compound & symmetry & case & theory & remark & result \\
\hline
PbLi$_{2}$F$_{6}$ & R3 & neutral $\mathrm{Vac_{F}}$ defect (site 2 of 2), 36-atom simulation cell & RS-DDH & doubtful & calculated widest gap near the Fermi level 3.990 eV \\
tetragonal SiS$_{2}$ & - & $\mathrm{Pd_{Si}}$ defect, 1/8 substitution & HSE06 & - & calculated widest gap near the Fermi level 2.137 eV; calculated gap between filled and empty levels 0.993 eV; net spin moment of the cell 2 μB; largest spin moment on one atom 0.528 μB \\
LiH$_{2}$SeI & Pmma & $\mathrm{As_{Se}}$ defect, 1/8 substitution & DD-r²SCANH & doubtful & calculated widest gap near the Fermi level 3.139 eV \\
delafossite AlCuO$_{2}$ & R-3m & - & sX-LDA & - & calculated widest gap near the Fermi level 3.655 eV; calculated gap between filled and empty levels 3.655 eV \\
CaZnTeO5 & C2/c & Cd substituting for Zn, 1 in 4 & GW (G₀W₀@HSE06) & - & calculated widest gap near the Fermi level 4.654 eV; calculated gap between filled and empty levels 4.654 eV \\
SrH$_{2}$O$_{2}$ & Pnma & - & PBEsol & - & calculated widest gap near the Fermi level 4.139 eV; calculated gap between filled and empty levels 4.139 eV \\
Mo$_{2}$W$_{3}$S$_{10}$ & - & neutral $\mathrm{W_{Mo}}$ defect (site 1 of 2) in a sheet, 30-atom simulation cell & HSE12s & - & calculated widest gap near the Fermi level 2.180 eV; calculated gap between filled and empty levels 2.180 eV \\
ScSi$_{2}$TaO$_{8}$ & I-4 & $\mathrm{Hf_{Sc}}$ defect, 1/4 substitution & r²SCAN+D3(BJ)-ATM & - & calculated widest gap near the Fermi level 3.783 eV; calculated gap between filled and empty levels 0.000 eV \\
PdGeS$_{2}$Se & C2/m & $\mathrm{Te_{S}}$ defect (2-fold site), 1/12 substitution & DD-r²SCANH & - & calculated widest gap near the Fermi level 1.868 eV; calculated gap between filled and empty levels 1.868 eV \\
ZnHgMg$_{2}$S$_{4}$ & R3m & - & HISS & - & calculated widest gap near the Fermi level 2.583 eV; calculated gap between filled and empty levels 2.583 eV; shear modulus (Hill average) 23.15 GPa; Young's modulus (Hill average) 62.22 GPa; elastic constant C11 102.1 GPa; elastic constant C12 48.57 GPa \\
Al$_{3}$GaAsSb$_{3}$ & P3m1 & neutral $\mathrm{Sb_{As}}$ defect, 32-atom simulation cell & HSE06 & - & calculated widest gap near the Fermi level 0.438 eV; calculated gap between filled and empty levels 0.438 eV \\
MgPdCuO4 & Imma & Zn substituting for Cu, 1 in 4 & r²SCAN+D3(BJ) & - & calculated widest gap near the Fermi level 0.277 eV; calculated gap between filled and empty levels 0.277 eV \\
Al$_{2}$GaIn$_{2}$As$_{5}$ & I-4m2 & neutral $\mathrm{Al_{i}}$ defect, 50-atom simulation cell & LDA & - & calculated widest gap near the Fermi level 0.588 eV; calculated gap between filled and empty levels 0.000 eV \\
Al$_{5}$As$_{3}$Se$_{3}$ & Pm & neutral $\mathrm{H_{i}}$ defect, 33-atom simulation cell & PBEsol & - & calculated widest gap near the Fermi level 1.490 eV; calculated gap between filled and empty levels 0.000 eV \\
SnMg$_{6}$O$_{8}$ & Fm-3m & - & DD-RSH-CAM & - & calculated widest gap near the Fermi level 7.607 eV; calculated gap between filled and empty levels 7.607 eV \\
VTa$_{2}$O$_{6}$ & P4$_{2}$/mnm & $\mathrm{Nb_{Ta}}$ defect, 1/8 substitution & r²SCAN0 & not the ground state & calculated widest gap near the Fermi level 2.469 eV; calculated gap between filled and empty levels 2.469 eV; net spin moment of the cell 12 μB; largest spin moment on one atom 2.386 μB \\